According to DFT-r2SCAN, Co1 K1 S3 Ti1 [P21/m, monoclinic] has an abs(C_Q) for Co of 23.4 MHz, a highest NQR transition frequency for Co of 4.81 MHz, a main component V_zz of the EFG tensor at Ti of -1.90 ×10²¹ V/m², an EFG asymmetry parameter η at the Ti site of 0.22, an abs(C_Q) for Ti of 11.3 MHz and a highest NQR transition frequency for Ti of 2.42 MHz. At the DFT-r2SCAN level, Rb7Au4H [C2/m] shows a formation energy from the elements of -0.23 eV/atom. According to DFT-r2SCAN, Al2 S4 Te1 [I4/m, tetragonal] has a slope of E_g versus pressure of -57.3 meV/GPa, a calculated bandgap volume deformation potential α_V of 1.14 eV and a bulk modulus B of 19.9 GPa. At the DFT-r2SCAN level, YMgAl2 [P4/mmm] shows a mean ε2 over 800–2500 nm (interband only, no Drude term) of 20.